Simulation summary

graphite (C) (space group P6₃/mmc, no. 194), ε_biax = +0.5% in the (0001) plane
functional: rev-vdW-DF2
remark: without LO-TO splitting
highest phonon wavenumber at q = 0 (without LO–TO splitting): 1537 cm⁻¹
experiment: unstrained C (graphite, P63/mmc): highest zone-centre phonon 1588 cm⁻¹ (E1u infrared-active mode, infrared spectroscopy)

CoPd2Au2Cu (space group Pm), +1% biaxial strain in the (001) plane
functional: PET-OMat-S (machine-learned potential)
elastic strain energy: 2.054 meV atom⁻¹
mean biaxial stress (tension positive): 2.107 GPa